First-principles data

Q: What does DFT (r2SCAN) give for Rb$_{4}$MgP$_{2}$ [R$\bar{3}$m]?
A: The lowest ω$_{opt}$(Γ) (< 0 if imaginary) is 39.05 cm-1, the average lattice thermal conductivity at room temperature is 0.835 W/m·K, the lattice thermal conductivity κ$_{⊥}$ (normal to c) at room temperature is 0.910 W/m·K, the phonon thermal conductivity along the c-axis at room temperature is 0.684 W/m·K and the mean phonon thermal conductivity κ$_{ph}$ at room temperature, excluding phonon-isotope scattering is 0.836 W/m·K.

Q: What does rev-vdW-DF2 give for MoN (molybdenum mononitride) [P6$_{3}$/mmc] (-1.2% equibiaxial strain in (10$\bar{1}$0))?
A: The electronic DOS in a window of about ±0.2 eV centered on the Fermi energy is 0.384 states/eV per atom.

Q: What does DFT (PBEsol) give for Cs$_{2}$CdGeS$_{4}$ [I$\bar{4}$]?
A: The lowest ω$_{opt}$(Γ) (< 0 if imaginary) is 39.87 cm-1, the orientationally averaged electronic relative permittivity ε$_{r}$,∞ is 4.923, the static refractive index n(0) averaged over directions is 2.219 and the birefringence n$_{∥}$ − n$_{⊥}$ relative to the optic axis is -0.114.

Task: estimate the SG4 result for NbSi2 [Cmcm] (remark: without LO-TO splitting).
Answer: maximum zone-center phonon frequency (no LO-TO splitting) 448 cm-1